First-principles data

We ran r2SCAN on the TiCdCu2S4 (100) surface [I-42m] (5.4 Å thick film) (remark: doubtful: it includes the strain energy of another functional's geometry) and found that its surface energy is 0.77 J/m². We ran PET-MAD-S 1.6 (machine-learned potential) on the MoW (100) surface [C2/m] (8.9 Å thick film) and found that its surface energy is 3.25 J/m².